binary-encounter-Bethe (BEB) theory on G0W0 levels//ωB97X-D3(BJ) predicts that gaseous Ta(NEt2)2 (name: bis(diethylamido)tantalum) (remark: not checked against measurements) has a total EI cross section (8 eV) of 1.87 Å², a total EI cross section (10 eV) of 3.72 Å², a total EI cross section (12 eV) of 5.58 Å², a total EI cross section (15 eV) of 9.49 Å², a total EI cross section (20 eV) of 17.3 Å² and a total EI cross section (30 eV) of 27.9 Å². binary-encounter-Bethe (BEB) theory on G0W0 levels//ωB97X-D3(BJ) predicts that gaseous TeMe(vinyl) (name: methyl(vinyl)tellurium) (remark: not checked against measurements) has a total EI cross section (8 eV) of 0.123 Å², a total EI cross section (10 eV) of 0.874 Å², a total EI cross section (12 eV) of 1.93 Å², a total EI cross section (15 eV) of 3.83 Å², a total EI cross section (20 eV) of 7.07 Å² and a total EI cross section (30 eV) of 11.3 Å². binary-encounter-Bethe (BEB) theory on G0W0 levels//ωB97X-D3(BJ) gives gaseous Y(iPr-fmd) (name: (N,N'-diisopropylformamidinato)yttrium) (remark: not checked against measurements) a total EI cross section (8 eV) of 3.36 Å², a total EI cross section (10 eV) of 5.19 Å², a total EI cross section (12 eV) of 6.75 Å², a total EI cross section (15 eV) of 9.93 Å², a total EI cross section (20 eV) of 16.0 Å² and a total EI cross section (30 eV) of 24.2 Å².